Simulation summary

We ran PET-OMAD-S (machine-learned potential) on V₃SiC (space group Pnma) and found that its Hill-averaged shear modulus G_H is 129.0 GPa, its Hill-averaged Young's modulus is 321.6 GPa, its ν_VRH is 0.246, its v_L (polycrystal) is 8.196 km/s, its transverse sound velocity v_t of the polycrystalline aggregate is 4.755 km/s and its Debye temperature Θ_D from the average sound velocity is 701.5 K.
We ran MACE-MPA-0 (machine-learned potential) on In4Al2B2SbAs7 (space group Cm) and found that its Hill-averaged shear modulus G_H is 24.55 GPa, its Hill-averaged Young's modulus is 65.34 GPa, its maximum zone-centre vibrational frequency of the computational cell is 423.9 cm⁻¹, its energy relative to the composition-weighted average of In₂AlBAs₄ and In₂AlBSb₄ in their Amm2 forms is 11.60 meV atom⁻¹, its ν_VRH is 0.331 and its H_V (empirical estimate) is 3.707 GPa.
When RbCuF3 (space group I4/mcm) is calculated with HSE06, the Hill-averaged shear modulus G_H is 22.91 GPa, the Hill-averaged Young's modulus is 56.50 GPa, the stiffness matrix element C11 is 51.68 GPa, the stiffness matrix element C12 is 10.96 GPa, the stiffness matrix element C13 is 24.02 GPa and the stiffness matrix element C33 is 136.0 GPa.
When hafnium diselenide (space group R-3m) is calculated with rev-vdW-DF2, the Hill-averaged shear modulus G_H is 16.80 GPa, the Hill-averaged Young's modulus is 43.09 GPa, the stiffness matrix element C11 is 115.5 GPa, the stiffness matrix element C12 is 23.77 GPa, the stiffness matrix element C13 is 8.97 GPa and the stiffness matrix element C33 is 35.13 GPa.
We ran PET-OMat-S (machine-learned potential) on Au₆Ag₂Rh (space group Immm) and found that its Hill-averaged shear modulus G_H is 25.51 GPa, its Hill-averaged Young's modulus is 71.90 GPa, its maximum zone-centre vibrational frequency of the computational cell is 145.1 cm⁻¹, its energy relative to the composition-weighted average of RhAu₈ and RhAg₈ in their I4/mmm forms is -37.31 meV atom⁻¹, its ν_VRH is 0.409 and its v_L (polycrystal) is 3.232 km/s.
When Hg₄CdSTe₄ (space group Imm2) is calculated with Stillinger-Weber (force field), the Hill-averaged shear modulus G_H is 16.78 GPa, the Hill-averaged Young's modulus is 44.83 GPa, the ν_VRH is 0.336, the v_L (polycrystal) is 2.986 km/s, the transverse sound velocity v_t of the polycrystalline aggregate is 1.484 km/s and the Debye temperature Θ_D from the average sound velocity is 156.6 K.
We ran PET-MAD-S 1.6 (machine-learned potential) on CuMgP (space group P6₃/mmc) and found that its Hill-averaged shear modulus G_H is 24.28 GPa, its Hill-averaged Young's modulus is 66.74 GPa, its stiffness matrix element C11 is 189.2 GPa, its stiffness matrix element C12 is 116.4 GPa, its stiffness matrix element C13 is 34.63 GPa and its stiffness matrix element C33 is 112.1 GPa.
When SbP₃ (space group R3) is calculated with r2SCAN, the Hill-averaged shear modulus G_H is 18.24 GPa, the Hill-averaged Young's modulus is 46.89 GPa, the stiffness matrix element C11 is 65.34 GPa, the stiffness matrix element C12 is 32.26 GPa, the stiffness matrix element C13 is 22.10 GPa and the stiffness matrix element C33 is 50.04 GPa.